At the GGA-PBEsol level, VCrP [P-62m] shows an energy of formation of -0.8 eV per atom.
At the r2SCAN meta-GGA level, Zr2WC3 [C2/m, monoclinic] shows an energy of formation of -0.6 eV per atom.
According to r2SCAN meta-GGA, BaSrAlTaO6 [F-43m, cubic] has an energy of formation of -3.3 eV per atom.
At the r2SCAN+rVV10 level, Tl(OH)F2 [C2, monoclinic] shows an energy of formation of -1.5 eV per atom.
At the HSE06 hybrid DFT level, pyrochlore Lu2V2O7 [Fd-3m] shows an energy of formation of -3.1 eV per atom.
At the r2SCAN meta-GGA level, SiO2 [Ia-3d, cubic] shows an energy of formation of -3.0 eV per atom. Measurements on SiO2 (alpha, P3121) find a formation enthalpy of -910.94 kJ/mol, or -3.1471 eV/atom (298 K).
According to r2SCAN meta-GGA, In9Ga4BiP12 [R3] has an energy of formation of -0.4 eV per atom.
According to r2SCAN+rVV10, Ba2PdZn [R3m] has an energy of formation of -0.4 eV per atom.
At the r2SCAN meta-GGA level, HfTa2C2 [Immm, orthorhombic] shows an energy of formation of -0.8 eV per atom.
At the r2SCAN meta-GGA level, alpha-LaB3O6 shows an energy of formation of -3.0 eV per atom.
At the r2SCAN meta-GGA level, ScNiAl [P-62m, hexagonal] shows an energy of formation of -0.6 eV per atom.
At the r2SCANh level, BaMg2Bi2 [P-3m1] shows an energy of formation of -0.8 eV per atom.
According to r2SCAN meta-GGA, Hf2AuC [Pmmn] has an energy of formation of -0.8 eV per atom.
At the r2SCAN meta-GGA level, Nd3SmPa4O16 [P-4m2, tetragonal] shows an energy of formation of -3.9 eV per atom.
According to r2SCAN meta-GGA, Hf5As4 [C2/m, monoclinic] has an energy of formation of -0.8 eV per atom.
According to r2SCAN+rVV10, CuAu-ordered GaSb0.5As0.5 [P-4m2, tetragonal] has an energy of formation of -0.3 eV per atom.